Relaxed structures from a DFT study of S on N's site next to Sc on Ga's site in GaN (P63mc)

They can include metastable forms, forms that only their symmetry keeps from distorting, and reference structures, such as a clean host or a free molecule. Many lattices were held, and may come from another functional. Learned potentials proposed many of the starting structures, and made any amorphous part.

A supercell with the defect (77 Ga, 77 N, 1 S and 1 Sc atoms, charge +1), relaxed in r2SCAN:
156
Lattice="11.1438 -2.7574 5.1846 -1.592 -8.2721 10.3692 6.3679 -5.5148 -10.3692" pbc="T T T"
N 7.962 -6.421 -8.382
Ga 6.354 -7.355 -7.796
N 6.341 -7.369 -5.851
N 4.737 -4.611 -5.851
N 9.586 -7.379 -5.848
N 12.739 -7.353 -5.814
Ga 7.964 -6.557 -5.254
Ga 6.365 -9.198 -5.179
Ga 4.768 -6.438 -5.186
Ga 11.15 -6.436 -5.181
N 7.96 -6.626 -3.308
N 6.198 -3.581 -3.307
N 6.349 -9.226 -3.23
N 9.57 -9.232 -3.23
N 12.74 -9.192 -3.237
N 15.911 -9.198 -3.245
N 4.778 -6.43 -3.23
N 11.137 -6.431 -3.227
Sc 7.961 -4.593 -3.237
N 3.137 -3.67 -3.234
Ga 4.763 -10.126 -2.587
Ga 7.957 -10.115 -2.591
Ga 11.162 -10.129 -2.595
Ga 14.325 -10.113 -2.592
Ga 6.35 -7.395 -2.6
Ga 9.566 -7.401 -2.598
Ga 12.734 -7.356 -2.596
Ga 15.9 -7.365 -2.613
Ga 4.723 -4.585 -2.601
S 7.961 -4.596 -0.76
N 6.364 -12.867 -0.626
N 4.759 -10.138 -0.633
N 7.959 -10.116 -0.632
N 11.167 -10.132 -0.645
N 14.327 -10.112 -0.64
N 3.183 -7.353 -0.643
N 6.334 -7.404 -0.645
N 9.578 -7.408 -0.642
N 12.724 -7.356 -0.644
N 4.712 -4.594 -0.644
N 11.209 -4.594 -0.639
N 3.171 -1.833 -0.63
Ga 4.772 -11.964 0.024
Ga 11.157 -11.959 -0.003
Ga 7.946 -11.947 0.019
Ga 14.328 -11.948 0.001
Ga 6.344 -9.238 -0.002
Ga 9.582 -9.243 -0.001
Ga 12.74 -9.193 -0.001
Ga 4.766 -6.437 0.004
Ga 11.143 -6.438 0.004
Ga 14.304 -6.434 0
Ga 3.125 -3.676 0
Ga 1.586 -0.908 0.022
Ga 7.956 -6.691 0.073
Ga 6.146 -3.552 0.073
N 9.554 -14.705 1.945
N 11.151 -11.951 1.945
N 3.195 -9.185 1.944
N 6.37 -9.191 1.945
N 9.563 -9.196 1.947
N 3.178 -3.681 1.948
N 4.782 -11.957 1.99
N 7.952 -11.952 1.987
N 14.328 -11.95 1.953
N 12.734 -9.194 1.951
N 7.954 -6.463 1.977
N 1.599 -6.427 1.951
N 4.778 -6.433 1.953
N 11.126 -6.429 1.953
N 6.343 -3.665 1.979
N 9.571 -3.667 1.985
Ga 6.368 -12.866 2.649
Ga 9.567 -12.87 2.575
Ga 12.738 -12.868 2.59
Ga 4.778 -10.097 2.578
Ga 7.965 -10.094 2.576
Ga 11.15 -10.118 2.594
Ga 14.325 -10.111 2.59
Ga 3.181 -7.351 2.591
Ga 6.348 -7.364 2.614
Ga 9.561 -7.365 2.611
Ga 12.711 -7.359 2.588
Ga 1.587 -4.594 2.597
Ga 4.756 -4.606 2.612
Ga 7.956 -4.599 2.566
Ga 11.163 -4.602 2.618
Ga 3.196 -1.847 2.577
Ga 6.367 -1.82 2.613
N 9.593 -12.882 4.52
N 12.745 -12.871 4.539
N 1.622 -10.113 4.546
N 4.778 -10.071 4.522
N 7.973 -10.071 4.52
N 11.145 -10.113 4.545
N 12.706 -7.36 4.539
N 3.184 -7.341 4.543
N 9.549 -7.345 4.55
N 1.593 -4.589 4.547
N 7.957 -4.599 4.52
N 14.325 -15.627 4.564
N 6.366 -7.356 4.556
N 4.782 -4.606 4.553
N 11.148 -4.593 4.562
N 6.371 -12.864 4.695
Ga 4.665 -11.887 5.116
Ga 8.074 -11.886 5.118
Ga 12.733 -14.702 5.189
Ga 11.17 -11.948 5.187
Ga 14.327 -11.949 5.18
Ga 3.188 -9.168 5.192
Ga 6.376 -9.189 5.19
Ga 9.569 -9.175 5.19
Ga 12.735 -9.193 5.185
Ga 1.596 -6.425 5.188
Ga 4.777 -6.44 5.195
Ga 7.955 -6.43 5.182
Ga 11.134 -6.433 5.19
Ga 3.194 -3.698 5.191
Ga 6.372 -3.681 5.181
Ga 9.541 -3.684 5.176
N 12.731 -14.702 7.136
N 8.132 -11.854 7.063
N 11.19 -11.943 7.136
N 3.161 -9.156 7.142
N 6.373 -9.206 7.143
N 9.58 -9.158 7.137
N 1.582 -6.43 7.139
N 4.783 -6.45 7.143
N 7.959 -6.433 7.134
N 11.15 -6.428 7.134
Ga 9.605 -12.857 7.773
Ga 12.762 -12.867 7.778
Ga 1.587 -10.105 7.781
Ga 4.745 -10.074 7.772
Ga 7.999 -10.077 7.775
Ga 11.156 -10.104 7.773
Ga 6.374 -7.36 7.777
Ga 0 -7.35 7.787
Ga 3.173 -7.33 7.783
Ga 9.558 -7.333 7.775
N 4.746 -10.059 9.728
N 7.994 -10.063 9.731
N 11.154 -10.104 9.731
N 6.376 -7.363 9.729
N 3.172 -7.325 9.738
N 9.555 -7.335 9.725
Ga 11.201 -11.939 10.376
Ga 8.183 -11.824 10.449
Ga 6.372 -9.191 10.377
Ga 9.585 -9.151 10.376
Ga 3.153 -9.149 10.367
N 11.143 -11.943 12.327
N 6.369 -9.198 12.327
N 9.549 -9.2 12.326
Ga 7.961 -10.096 12.99
